WC predicts that the (110) surface of La3Ag2Zn [P4/mmm] (7.9 Å film) has a work function Φ of 2.4 eV.
r2SCAN predicts that the In4Sn (100) surface [P4/nbm] (12.9 Å slab) (remark: doubtful) has a work function Φ of 4.1 eV.
HSE06 gives the (11-20) surface of Zr3TaC2N2 [R-3m] (8.0 Å film) a work function Φ of 2.9 eV.
r2SCAN predicts that a (110)-oriented slab of ZrCu2In (ca. 9 Å thick, outermost copper exchanged for silver) has a work function Φ of 4.6 eV.
r2SCAN gives the CrRu3 (11-20) surface [P-6m2] (5.3 Å slab) a work function Φ of 4.5 eV.
LDA predicts that the ScRhAu2 (100) surface [I4/mmm] (9.7 Å slab) has a work function Φ of 4.7 eV.
Experiment gives VO2 (P21/c) a work function of 4.81 eV. r2SCAN gives the rutile VO2 (110) surface (12.8 Å slab) a work function Φ of 5.7 eV.
LDA predicts that the Y3Sc2 (11-20) surface [R-3m] (6.8 Å slab) has a work function Φ of 3.2 eV.
PBEsol gives the (100) surface of HfTiNb2Ge2 [I4mm] (5.7 Å film) a work function Φ of 4.1 eV.
HSE06 gives the (110) surface of Pt4AgZn5 [P4/mmm] (8.0 Å film) (remark: doubtful) a work function Φ of 4.6 eV.
PBEsol predicts that the Ni8Sb (001) surface [I4/mmm] (5.4 Å slab) has a work function Φ of 4.9 eV.
PBEsol predicts that the (100) surface of Fe4Co3Pd [I4/mmm] (3.8 Å film) has a work function Φ of 4.7 eV.